Relaxed structures from a DFT study of one impact of a neutral 50 eV Ar atom on initially bare Si(100), with buckled dimers (p(2×2)), after adding 13.5 F per nm²; incident along the normal, on a line that passes 1.99 Å from F 0.9 Å above the top and 1.23 Å from F 0.2 Å below the top

They can include metastable forms, forms that only their symmetry keeps from distorting, and reference structures, such as a clean host or a free molecule. Many lattices were held, and may come from another functional. Learned potentials proposed many of the starting structures, and made any amorphous part.

A slab after an impact (1 Ar, 30 F, 32 H and 111 Si atoms), relaxed in r2SCAN with the first 64 atoms held:
174
Lattice="10.8715 10.8715 0 -10.8715 10.8715 0 0 0 24.9" pbc="T T F"
H -1.903 3.509 2
H 3.515 3.532 2.007
H -0.791 4.621 2
H 4.622 4.638 2.007
H -4.622 6.233 2.007
H 0.791 6.251 2
H -3.515 7.339 2.007
H 1.903 7.362 2
H -7.338 8.945 2
H 3.533 8.945 2
H -1.92 8.968 2.007
H 8.951 8.968 2.007
H -6.227 10.056 2
H -0.814 10.074 2.007
H 4.644 10.056 2
H 10.057 10.074 2.007
H -10.057 11.669 2.007
H -4.644 11.687 2
H 0.814 11.669 2.007
H 6.227 11.687 2
H -8.951 12.775 2.007
H -3.533 12.798 2
H 1.92 12.775 2.007
H 7.338 12.798 2
H -1.903 14.381 2
H 3.515 14.404 2.007
H -0.791 15.492 2
H 4.621 15.51 2.007
H -4.622 17.105 2.007
H 0.791 17.123 2
H -3.515 18.211 2.007
H 1.903 18.234 2
Si 0 0 2.928
Si -2.718 2.718 2.928
Si 2.718 2.718 2.928
Si -5.436 5.436 2.928
Si 0 5.436 2.928
Si 5.436 5.436 2.928
Si -8.154 8.154 2.928
Si -2.718 8.154 2.928
Si 2.718 8.154 2.928
Si 8.154 8.154 2.928
Si -5.436 10.872 2.928
Si 0 10.872 2.928
Si 5.436 10.872 2.928
Si -2.718 13.589 2.928
Si 2.718 13.589 2.928
Si 0 16.307 2.928
Si -1.359 1.359 4.287
Si -4.077 4.077 4.287
Si 1.359 4.077 4.287
Si -6.795 6.795 4.287
Si -1.359 6.795 4.287
Si 4.077 6.795 4.287
Si -9.513 9.513 4.287
Si -4.077 9.513 4.287
Si 1.359 9.513 4.287
Si 6.795 9.513 4.287
Si -6.795 12.231 4.287
Si -1.359 12.231 4.287
Si 4.077 12.231 4.287
Si -4.077 14.948 4.287
Si 1.359 14.948 4.287
Si -1.359 17.666 4.287
Si 0.023 2.7 5.612
Si 2.696 5.442 5.623
Si 0.017 8.127 5.556
Si -5.469 8.169 5.64
Si -2.695 10.839 5.633
Si 8.145 10.885 5.641
Si -5.422 13.577 5.596
Si 5.449 13.577 5.591
Si 0.014 19.025 5.577
Si -2.715 5.427 5.68
Si 5.399 8.185 5.653
Si -8.146 10.871 5.714
Si 2.719 10.873 5.705
Si 0.006 13.581 5.653
Si -2.746 16.343 5.678
Si 2.744 16.299 5.659
Si -1.328 9.41 6.908
Si -6.776 14.944 6.905
Si 1.352 17.705 6.947
Si -1.316 20.377 6.902
Si 1.34 1.392 7.042
Si -1.301 4.023 6.986
Si -4.164 6.792 6.984
Si 1.291 6.794 6.954
Si 6.761 6.876 7.034
Si -4.098 12.186 6.964
Si 6.765 12.259 6.982
Si 4.149 14.915 6.969
Si -1.295 15 7.006
Si -6.793 9.463 7.112
Si 4.077 9.5 7.111
Si 1.368 12.273 7.074
Si -2.913 13.794 8.172
Si -2.739 2.769 8.33
Si 2.775 2.775 8.323
Si 5.308 5.498 8.298
Si -2.68 8.043 8.267
Si 0.032 10.722 8.283
Si 10.786 10.896 8.324
Si -2.652 19.087 8.311
Si 0.007 5.409 8.372
Si 2.604 8.094 8.377
Si -5.37 10.839 8.435
Si 5.486 10.895 8.428
Si 2.843 13.586 8.388
Si 0.093 16.346 8.377
Si 5.453 16.266 8.415
Si 2.621 18.984 8.465
F -2.086 12.901 9.495
Si 1.867 4.558 9.605
Si 3.529 6.315 9.605
Si -3.535 9.801 9.581
Si 7.386 10.039 9.558
Si 9.01 11.852 9.581
Si -4.228 15.01 9.622
Si 1.904 15.384 9.571
Si 3.589 17.138 9.624
Si -1.744 6.354 9.661
Si -6.827 12.192 9.68
Si -1.33 17.687 9.697
Si 1.139 20.36 9.747
Si -3.758 4.355 9.76
Si 1.172 9.327 9.793
Si -1.609 11.218 9.846
Si 4.253 12.319 9.809
F 1.205 1.539 10.697
Si -8.603 11.195 10.843
Si 2.483 11.081 10.888
F 1.34 12.234 10.919
Si -2.975 16.524 10.855
Si -0.712 8.101 10.978
Si -5.429 13.519 10.955
Si 6.257 13.246 11.08
F -0.524 14.145 11.115
F -4.068 17.672 11.15
Si -0.565 19.395 11.113
F 4.852 8.648 11.286
Si 3.97 7.366 11.646
Si 0.8 14.923 11.569
Si -2.774 9.24 11.708
Si 8.218 9.694 11.704
F -4.379 12.542 11.677
Si 1.259 4.182 11.831
F -0.286 3.819 11.863
Si 3.921 17.424 11.926
Si 9.042 11.836 11.964
F -6.19 14.372 12.068
F 0.264 16.317 12.095
F 2.627 7.972 12.233
Si -1.552 11.104 12.234
F -2.575 15.909 12.266
F -5.47 6.304 12.424
F -0.137 7.719 12.428
F -7.408 7.985 12.434
F 2.843 10.74 12.397
F -8.286 10.996 12.385
F 5.578 13.75 12.456
F 0.144 18.919 12.473
F -0.377 0.787 12.639
F 1.453 5.531 12.641
F 2.048 3.099 12.662
F -3.488 8.186 12.668
F 3.022 16.355 12.677
F 4.63 6.54 12.814
F 1.392 14.146 12.806
F 7.499 8.841 12.857
F -0.128 10.744 12.851
F 8.451 13.024 12.86
F -2.031 12.374 13.049
Ar -5.515 10.47 14.104
